Computed values

| Crystal | Space group | System | Theory | Remark | log₁₀ D (D in m²/s) at 100 °C | log₁₀ D (D in m²/s) at 400 °C | log₁₀ D (D in m²/s) at 800 °C | Arrhenius activation energy Ea of diffusion at 400 °C [eV] | log₁₀[D₀/(m² s⁻¹)] at 400 °C |
|---|---|---|---|---|---|---|---|---|---|
| Ru | P63/mmc | Br migration by the interstitial mechanism, in the fastest direction, within the (001) plane | RPBE + harmonic transition-state theory on rescaled r2SCAN geometries and vibrations | not checked against measurements; the small cell strains the interstitial, raising its energy; the small cell strains the saddle, raising its energy; most of the impurity would be trapped at vacancies, so a measured diffusivity would be lower | -14.7 | -11.0 | -9.3 | 0.60 | -6.5 |